First-principles data

TaV<sub>4</sub>W<sub>5</sub> in P4/mmm, no. 123
functional: r²SCAN
interband ε2 (0.5 eV): 37
interband ε2 (0.75 eV): 25
interband ε2 (1 eV): 24
interband ε2 (1.25 eV): 24
interband ε2 (1.5 eV): 25
interband ε2 (2 eV): 23

La<sub>2</sub>RuP in Amm2, no. 38
functional: r²SCAN
interband ε2 (0.5 eV): 43
interband ε2 (0.75 eV): 44
interband ε2 (1 eV): 33
interband ε2 (1.25 eV): 26
interband ε2 (1.5 eV): 26
interband ε2 (2 eV): 22

CaRuPdSi<sub>2</sub> in I-4m2, no. 119
functional: r²SCAN
interband ε2 (3 eV): 9.2
interband ε2 (5 eV): 4.8

GaTi<sub>4</sub>N<sub>2</sub>S in P-6m2, no. 187
functional: r²SCAN
interband ε2 (3 eV): 11
interband ε2 (5 eV): 11

BiSc3Te2 in I4/mmm
functional: r2SCAN+rVV10
interband ε2 (3 eV): 9.3
interband ε2 (5 eV): 7.5

Y4AsP2S in P2/m
functional: r²SCAN
interband ε2 (3 eV): 8.2
interband ε2 (5 eV): 8.4

Mg<sub>2</sub>RuAl<sub>3</sub> in P6<sub>3</sub>/mmc, no. 194
functional: r²SCAN
interband ε2 (0.5 eV): 52
interband ε2 (0.75 eV): 40
interband ε2 (1 eV): 35
interband ε2 (1.25 eV): 26
interband ε2 (1.5 eV): 21
interband ε2 (2 eV): 20

SrAu in Pnma, no. 62
functional: r²SCAN
interband ε2 (3 eV): 5.4
interband ε2 (5 eV): 4.4

La<sub>3</sub>Cu<sub>2</sub>In<sub>3</sub> in C2/m, no. 12
functional: r²SCAN
interband ε2 (0.5 eV): 59
interband ε2 (0.75 eV): 42
interband ε2 (1 eV): 34
interband ε2 (1.25 eV): 30
interband ε2 (1.5 eV): 29
interband ε2 (2 eV): 21

Ba2AuSn3 in Fmmm
functional: r²SCAN
interband ε2 (0.5 eV): 28
interband ε2 (0.75 eV): 22
interband ε2 (1 eV): 18
interband ε2 (1.25 eV): 16
interband ε2 (1.5 eV): 21
interband ε2 (2 eV): 16

BaBiP in Cmcm, no. 63
functional: r2SCAN+rVV10
interband ε2 (0.5 eV): 51
interband ε2 (0.75 eV): 19
interband ε2 (1 eV): 7.9
interband ε2 (1.25 eV): 4.3
interband ε2 (1.5 eV): 3.1
interband ε2 (2 eV): 2.1

SrNiAgGe<sub>2</sub> in I-4m2, no. 119
functional: r²SCAN
interband ε2 (3 eV): 11
interband ε2 (5 eV): 6.9

ScCu<sub>2</sub>Zn in Fm-3m, no. 225
functional: r²SCAN
interband ε2 (3 eV): 8.1
interband ε2 (5 eV): 10

Hf<sub>4</sub>C<sub>3</sub>N in R-3m, no. 166
functional: r²SCAN
interband ε2 (0.5 eV): 24
interband ε2 (0.75 eV): 22
interband ε2 (1 eV): 10
interband ε2 (1.25 eV): 6.8
interband ε2 (1.5 eV): 7.8
interband ε2 (2 eV): 5.8

Sr<sub>2</sub>Rh<sub>3</sub>AuSn<sub>4</sub> in P-4m2, no. 115
functional: r²SCAN
interband ε2 (0.5 eV): 93
interband ε2 (0.75 eV): 51
interband ε2 (1 eV): 28
interband ε2 (1.25 eV): 20
interband ε2 (1.5 eV): 13
interband ε2 (2 eV): 11

TiMoAuAl in Pmmm, no. 47
functional: r²SCAN
interband ε2 (3 eV): 19
interband ε2 (5 eV): 8.7

Y<sub>3</sub>NiIn<sub>3</sub>Si<sub>2</sub> in P-62m, no. 189
functional: r²SCAN
interband ε2 (3 eV): 20
interband ε2 (5 eV): 7.2

Mg<sub>3</sub>NbPt<sub>4</sub> in P4/mmm, no. 123
functional: r²SCAN
interband ε2 (3 eV): 13
interband ε2 (5 eV): 7.2

Ti<sub>3</sub>SnB in P6<sub>3</sub>/mmc, no. 194
functional: r²SCAN
interband ε2 (3 eV): 15
interband ε2 (5 eV): 9.8

Ti<sub>6</sub>Ga<sub>2</sub>C in Fm-3m, no. 225
functional: r²SCAN
interband ε2 (3 eV): 15
interband ε2 (5 eV): 6.1

TiWMn<sub>2</sub> in Fm-3m, no. 225
functional: r²SCAN
interband ε2 (3 eV): 35
interband ε2 (5 eV): 17

Ni3Al in P63/mmc
functional: r²SCAN
interband ε2 (0.5 eV): 100
interband ε2 (0.75 eV): 77
interband ε2 (1 eV): 53
interband ε2 (1.25 eV): 44
interband ε2 (1.5 eV): 41
interband ε2 (2 eV): 21

ordered Hf<sub>0.25</sub>Ti<sub>0.75</sub>P in P3m1, no. 156
functional: r²SCAN
interband ε2 (3 eV): 13
interband ε2 (5 eV): 9.9

Ti<sub>4</sub>GaGeN<sub>2</sub> in P-6m2, no. 187
functional: r²SCAN
interband ε2 (0.5 eV): 78
interband ε2 (0.75 eV): 43
interband ε2 (1 eV): 35
interband ε2 (1.25 eV): 25
interband ε2 (1.5 eV): 21
interband ε2 (2 eV): 21